{"compound": "OsGe2(20-1) slab", "space_group": "C2/m", "method": "r2SCAN", "work function Φ [eV]": 4.90}
{"compound": "LiNbO2", "space_group": "R3m", "method": "G0W0 from r2SCAN (with r2SCAN's spin-orbit coupling added)", "computed Eg^dir (G0W0+SOC) [eV]": 2.41, "computed G0W0+SOC direct–fundamental gap difference [eV]": 0.00}